## MgLiCuSnSe₄ (#82)
PET-OMAD-S (machine-learned potential) results
volume: 24.2 Å³/atom

## CaTc₂O₈ (#164)
r²SCAN+D3(BJ) results
remark: doubtful
formation energy: -1.96 eV/atom

## FePd₄Au (#47)
DFT (r2SCAN) results
magnetic moment: 0.71 μB/atom

## ScBiS₂ (#15), -2.4% uniaxial strain along [010]
DFT (PBEsol) results
remark: without LO-TO splitting
highest zone-center phonon: 365 cm-1